Cs2BaSnTe4(310) surface (space group I-42m) | r2SCAN+rVV10 (remark: may be polar) | specific surface energy: 0.37 J m⁻²
Co5SiB2(001) surface (space group I4/mcm) | r²SCAN | specific surface energy: 2.39 J m⁻²
MgB2C2 (space group Cmce), (001) surface | r²SCAN (remark: may be polar) | specific surface energy: 1.62 J m⁻²
Ti4MoNi3 (space group Pmm2), (001) surface, no spin | r²SCAN | specific surface energy: 1.64 J m⁻²
GdCuZn2Cr8S16(10-14) surface (space group R3m) | r²SCAN (remark: may be polar) | specific surface energy: 0.67 J m⁻²
Ti6MnC6N(3-2-12) surface (space group R-3) | r²SCAN | specific surface energy: 1.66 J m⁻²
Mn7Pd9(211) surface (space group I4/mmm) | r²SCAN | specific surface energy: 1.81 J m⁻²
YNi2Pd4(171) surface (space group Cmmm) | GGA-PBEsol | specific surface energy: 1.72 J m⁻²
RuOs2O6 (space group Pnnm), (011) surface | r²SCAN | specific surface energy: 1.63 J m⁻²
Hf2MnAl3 (space group R-3m), (01-12) surface | r²SCAN | specific surface energy: 2.09 J m⁻²
NiPd2Ag(001) surface (space group P4/mmm) | r²SCAN | specific surface energy: 1.31 J m⁻²
TcO2 (technetium dioxide) (space group P4_2/mnm), (101) face | r²SCAN | specific surface energy: 1.77 J m⁻²
CaCo3O6(011) surface (space group Cmcm) | r²SCAN | specific surface energy: 1.41 J m⁻²
Ta9Ir2Cu(01-11) surface (space group P-3c1) | r²SCAN | specific surface energy: 2.98 J m⁻²
GeS2 (germanium(IV) sulfide) (space group P3_121), (11-20) face | r²SCAN | specific surface energy: 0.24 J m⁻²
η-manganese(II) nitride(114) surface (space group I4/mmm) | r²SCAN | specific surface energy: 1.66 J m⁻²
V2Co3RhGa2 (space group Pn-3m), (211) surface | r²SCAN | specific surface energy: 2.45 J m⁻²
MnFe (space group Pnma), (010) surface, no spin | GGA-PBEsol | specific surface energy: 3.23 J m⁻²
Na4CdO3(103) surface (space group I-4m2) | r2SCAN+rVV10 | specific surface energy: 0.41 J m⁻²
As4Te4(120) surface (space group P2_1/c) | r²SCAN | specific surface energy: 0.08 J m⁻²
LuFe4P2(221) surface (space group P4_2/mnm) | r²SCAN | specific surface energy: 1.68 J m⁻²
K3SnOF5(010) surface (space group P2_1) | r²SCAN | specific surface energy: 0.39 J m⁻²
Mn4Al2B4O12Te(110) surface (space group I-42m) | r2SCAN+U (remark: may be polar) | specific surface energy: 1.12 J m⁻²
gamma-trilithium phosphate(310) surface | r²SCAN | specific surface energy: 0.60 J m⁻²
KBa3La4V8O24(101) surface (space group P4/mmm) | r²SCAN | specific surface energy: 1.24 J m⁻²
Mg2CdTe3(13-3) surface (space group Cc) | r2SCAN+rVV10 | specific surface energy: 0.44 J m⁻²
Re3Co (space group Pm-3n), (210) surface, no spin | GGA-PBEsol | specific surface energy: 3.47 J m⁻²
Y2Rh3AuHg2(10-1) surface (space group Pm) | r2SCAN+rVV10 | specific surface energy: 1.48 J m⁻²
Mg3Sb2 (magnesium antimonide) (space group P4_2/nmc), (101) face | r²SCAN | specific surface energy: 0.41 J m⁻²
Mn2Co4Si(10-17) surface (space group R-3m) | r²SCAN | specific surface energy: 1.96 J m⁻²
Ag2CuAsS4(211) surface (space group I-42m) | r2SCAN+rVV10 (remark: may be polar) | specific surface energy: 0.47 J m⁻²
ThMnCoSn2(103) surface (space group P4/nmm) | r²SCAN | specific surface energy: 1.13 J m⁻²